- monoclinic ordered Hf0.375Zr0.375Ti0.25O2 (C2, No. 5), +0.5% biaxial strain parallel to (010): SevenNet-l3i5 (machine-learned potential) V/N 11.4 A^3/atom
- cubic TaBaO3 (Pm-3m, No. 221): PBEsol mean density of states in a window of roughly ±0.2 eV centred on E_F 0.232 states/eV per atom, G_VRH 100.4 GPa, Young's modulus (Voigt–Reuss–Hill average) 257.3 GPa, second-order elastic constant C11 384.0 GPa, second-order elastic constant C12 102.0 GPa, second-order elastic constant C44 79.76 GPa
- rhombohedral GePbCSn (R3m, No. 160): r2SCAN+rVV10 mean density of states in a window of roughly ±0.2 eV centred on E_F 0.193 states/eV per atom, Fermi-surface average of v_F 4.862 10⁵ m/s
- LuNbO4 (P-4m2), at 5 GPa: PBEsol lattice parameter a 3.503 Å, volumetric mass density 8.683 g/cm^3, nearest-neighbor distance averaged over all atoms 2.055 Å, shortest Nb–neighbor distance in the first coordination shell 2.000 Å, distance from Nb to its farthest first-shell neighbor 2.000 Å, (V − V_0)/V_0 -2.477 %
- Li5InP (P4/mmm): PBE volumetric mass density 2.413 g/cm^3, nearest-neighbor distance averaged over all atoms 2.621 Å, lattice parameter a 4.236 Å, c-axis length 6.921 Å, first-shell ⟨d⟩ at the Li site 2.806 Å
- orthorhombic Zr2ScKO6 (Pmm2, No. 25): r2SCAN volumetric mass density 4.183 g/cm^3, nearest-neighbor distance averaged over all atoms 2.079 Å, lattice parameter a 3.618 Å, b lattice parameter 7.947 Å, c-axis length 5.005 Å, mean distance d_avg of the 5 nearest atoms from the Zr site 2.031 Å
- trigonal SnHfS4 (P-3m1, No. 164), +1.6% biaxial strain in (0001), no Poisson relaxation: PBE+D3(BJ) softest optical mode frequency at q = 0 (negative if unstable) 23.37 cm⁻¹
- rhombohedral Zr3Ge3N8 (R3, No. 146): PBE V/N 13.8 A^3/atom
- orthorhombic Ti2ScAuO6 (Pmm2, No. 25), lattice parameters set to AuScZr2O6 values: PBEsol nearest-neighbor distance averaged over all atoms 1.894 Å, mean distance d_avg of the 6 nearest atoms from the Ti site 2.096 Å
- monoclinic ZrGdF7 (P2_1, No. 4): PBE+U largest local magnetic moment (spin contribution) 6.830 μ_B
- Mg4STe3 (P-4m2), +1.5% biaxial strain in the (001) plane, other dimensions held: optB88-vdW strain energy 3.841 meV per atom, average in-plane normal stress (+ tensile, − compressive) 1.267 GPa
- tetragonal TiHf2SiO8 (I-4m2, No. 119), -1.2% uniaxial deformation along [110]: PBEsol strain energy 0.759 meV per atom, uniaxial stress (tension positive) -1.779 GPa
- TiS (P-6m2): PW91 Fermi-surface average of v_F 2.167 10⁵ m/s
- pyrite-type magnesium fluoride, pressure: 5 GPa: PBE electron band mass 0.51 m_e
- trigonal Al3Ga3PSb5 (P3m1, No. 156): PET-OMAD-S (machine-learned potential) V/N 27.4 A^3/atom
- InGaSSe, sheet, +2% uniaxial strain along a shortest lattice vector, other dimensions held: HSE03 (remark: doubtful) IP 6.43 eV